{"formula": "yttrium aluminum boride YAlB4", "sg": "P4/mmm", "case": "(111) surface plane", "xc": "r²SCAN", "workfunction [eV]": 3.8}